First-principles data

* B-substituted Si3Ge (P-4m2, 6.25% of Ge atoms replaced, dopant density 7.5×10²⁰ cm⁻³), periodically doped ordered alloy, neutral impurities, r2SCAN cell parameters from before doping, excluding SOC: LAK on r2SCAN geometries (remark: not checked against measurements) hole Fermi energy (Ev − EF) with the acceptors replaced by host atoms and their holes compensated by jellium 0.278 eV
* gas-phase reaction Bi(OSiMe3)3 → Bi(OSiMe3)2 + OSiMe3: PBE0-D3(BJ) R(Bi-O_LG) in the reactant, LG = leaving group 2.038 Å, summed Wiberg-Mayer bond order to the departing ligand 0.73, relaxed bond force constant k_relaxed for the bond that dissociates 277 N/m, net charge on the dissociating ligand in the undissociated reactant from Bader analysis -0.62 e, ΔE_elec for dissociation into unrelaxed fragments 372 kJ mol⁻¹
* Me-amd* + SiI2* formation from SiI2N(C(CH3)(NCH3))(CH3)* on (111)-oriented, Si-terminated NiSi2, Me-amd: N,N'-dimethylacetamidinate: r2SCAN+rVV10//rev-vdW-DF2 (remark: the same calculation in rev-vdW-DF2 missed its lab check; a reactant or product has no intact minimum) reaction barrier measured from the adsorbed reactant 0.78 eV
* Al(100) + 9.4 H/nm² (adsorbed on the bare surface), in-plane supercell area: 1.27 nm2: r2SCAN+rVV10 (remark: this method missed its lab check on level shifts) vacuum level relative to the Fermi level 4.29 eV, work function change relative to the unmodified surface -0.13 eV
* TiO2 (anatase, 8 f.u. cell, 1 Hf in place of Ti), (001) epilayer, biaxial strain -2%, SG P-4, parent anatase axes, a ≤ b: DFT (LDA) (remark: the same calculation in PBEsol on the r2SCAN+rVV10 structure missed its lab check) high-frequency dielectric constant along a 6.46, optical dielectric constant along the b axis 6.46, electronic (ion-clamped) permittivity along c 5.80
* β-Si3N4(0001) (NH2: 6.0 nm⁻², NH: 6.0 nm⁻²), band of the antisymmetric Si-N stretch of NH bonded to two Si (one mode per cell) at the reacting site after the step N-H* + SiH2I2 → N-SiH2I* + HI, slab model with a cell area of 1.5 nm²: DFT-PBEsol (remark: not checked against measurements; the product may have lower forms; rough, from few k-points) sum of the two in-plane components of the infrared intensity per cell 26 km/mol
* amorphous oxide of In and Ga in the atomic ratio 3:1, O atom (neighbours Ga at 1.80 Å (which has 3 O), In at 2.20 Å (6 O), In at 2.22 Å (6 O); 2.91 Å from the defect) at an O vacancy (charge +1; the missing O was bonded to 1 In and 2 Ga; nearest metals Ga at 1.7 Å, In at 2.1 Å, Ga at 2.4 Å, Ga at 2.7 Å and Ga at 3.5 Å): LAK on r2SCAN geometries (remark: not checked against measurements; a learned potential made the glass; this form is never the stable one in HSE06) one-third of the trace of the ¹⁷O hyperfine tensor -55.4 MHz, ¹⁷O hyperfine principal value (smallest in magnitude) -34.8 MHz, principal ¹⁷O HFCC (middle in magnitude) -35.5 MHz, principal ¹⁷O HFCC (largest in magnitude) -96.0 MHz
* clean Co(0001) surface, bis(cyclopentadienyl)cobalt adsorbed on a full inhibitor layer of acetylacetone (enol) (bound by Hacac → C5H7O2* + ½ H2; 2.7 per nm²), less one molecule per cell,, 1.47 nm² periodic slab model: transition-state theory on optB88-vdW//r2SCAN+rVV10 (remark: not checked against measurements; with estimated vibrations) Arrhenius activation energy of molecular desorption at 250 °C 1.27 eV, lg(k_des/s⁻¹), molecular desorption, T = 150 °C 3.3, lg(k_des/s⁻¹), molecular desorption, T = 250 °C 6.2, lg(k_des/s⁻¹), molecular desorption, T = 350 °C 8.1